{"compound": "FeSi-type osmium monosilicide", "observed": "band gap = 0.34 eV (cubic FeSi type, 300 K)", "method": "HSE06@PBE", "computed band gap [eV]": 1.06}